formula & symmetry & system & method & remark & E_f [eV per atom] \\
\hline
TaNbFe & Fmmm, orthorhombic & - & DFT-PBEsol & - & -0.1 \\
Mg₄HgS₂Te₃ & Cm, monoclinic & - & DFT-PBEsol & - & -0.8 \\
MgMoIr₂ & P4/mmm, tetragonal & - & DFT-HSE06 & - & -0.4 \\
Hf₃Sc₃Ru₄Ir₂ & P4/mmm, tetragonal & - & r²SCAN+rVV10 & - & -0.9 \\
MnCo3Pt2Ni2 & P-4m2 & - & MS-B86bl & doubtful: it includes the strain energy of another functional's geometry & -0.2 \\
BaFe₂SnO₆ & P4/mmm, tetragonal & - & rSCAN & doubtful: it includes the strain energy of another functional's geometry & -1.7 \\
LiAgSn₂Te₂F₂ & P-4m2, tetragonal & - & DFT-r2SCAN & - & -1.1 \\
CGeSi & P-3m1, trigonal & - & MS2 & doubtful: it includes the strain energy of another functional's geometry & 1.3 \\
CoTeO & P4/nmm, tetragonal & - & DFT-PBEsol & - & -0.4 \\
U₂Ti & P6/mmm, hexagonal & - & SCAN & doubtful: it includes the strain energy of another functional's geometry & -0.1 \\
AuCuS & Cmcm, orthorhombic & - & optPBE-vdW & - & -0.1 \\
CrPt₆Ga & P4/mmm, tetragonal & - & DFT-PBEsol & - & -0.3 \\
Sc₄ZrO & C2/c, monoclinic & - & DFT-r2SCAN & - & -1.1 \\
EuCuSH & P4/nmm, tetragonal & - & DFT-r2SCAN & doubtful: it includes the strain energy of another functional's geometry & -1.0 \\
PbHg₆Te₇ & R3m, rhombohedral & - & DFT-PBEsol & - & -0.1 \\
In₃AlN₂As₂ & Cm, monoclinic & - & DFT-PBEsol & - & -0.1 \\
ZrB12 & Fm-3m & - & DFT-PBEsol & - & -0.2 \\
Pd2AlSi & P21/c & - & DFT-HSE06 & - & -0.8 \\
HfTi₅Ge₄ & P4/m, tetragonal & - & SCAN & doubtful: it includes the strain energy of another functional's geometry & -0.7 \\
Cr₂Au₃Cu & P4/mmm, tetragonal & - & PET-OMat-S (machine-learned potential) & not the ground state & 0.1 \\
C₆H₂Cl₄ & P2₁/c, monoclinic & - & mBEEF & doubtful: it includes the strain energy of another functional's geometry & -0.1 \\
ScCoBC & Pm & Pm order with 33% unlike pairs & AM05 & doubtful: it includes the strain energy of another functional's geometry & -0.3 \\
NaHgPS₄ & I-4, tetragonal & - & AM05 & - & -0.4 \\
AgC₆F₅ & Cmcm, orthorhombic & - & DFT (LDA) & doubtful: it includes the strain energy of another functional's geometry & -0.7 \\
Ta₁₀Si₆C & P-31m, trigonal & - & DFT-r2SCAN & - & -0.7 \\
Co₆NiTa₂V₂ & P3m1, trigonal & - & DFT-r2SCAN & - & 0.0 \\
Ag₅In₂ & P-1, triclinic & - & SG4 & doubtful: it includes the strain energy of another functional's geometry & -0.1 \\
VMoFe₂As₄ & Pm, monoclinic & - & DFT-r2SCAN & - & -0.3 \\
ScCdGa & P-6m2 & - & DFT-HSE06 & doubtful: it includes the strain energy of another functional's geometry & -0.4 \\
Hf₃Sc₂In₃ & Immm, orthorhombic & - & MACE-MPA-0 (machine-learned potential) & - & -0.2 \\
Co₃Si & Cmcm, orthorhombic & - & OFR2 & doubtful: it includes the strain energy of another functional's geometry & -0.3 \\
Rh5CuGa4 & P4/mmm & - & GAM & doubtful: it includes the strain energy of another functional's geometry & -0.8 \\